Compound  Symmetry  System  Method  Electron mobility at 300 K (mean over directions) [cm²/(V s)]  Electron mobility at 300 K (in the strained plane, on average) [cm²/(V s)]  Electron mobility at 300 K (normal to the strained plane) [cm²/(V s)]  Hole mobility at 300 K (mean over directions) [cm²/(V s)]  Hole mobility at 300 K (in the strained plane, on average) [cm²/(V s)]  Hole mobility at 300 K (normal to the strained plane) [cm²/(V s)]
rhombohedral Al4C3  R-3m  -0.5% biaxial strain in the (0001) plane  PBEsol on HSE06 bands + spin-orbit coupling  282.4  342.3  162.6  23.05  29.16  10.83
Zn2STe  P3m1, No. 156  biaxially strained by -3% in the (0001) plane  PBEsol on HSE06 bands + spin-orbit coupling  480.8  438.1  566.3  178.4  252.4  30.36